Simulation summary

Formula & Space group & System & Theory & VBM depth below vacuum [eV] \\
\hline
Cd$_{2}$SSe(11-20) slab & #166 & thickness t = 7.8 Å & r²SCAN & 5.33 \\
3C-SiC(110) slab & #216 & d$_{slab}$ = 7.8 Å, hydrogen termination & RPBE & 4.96 \\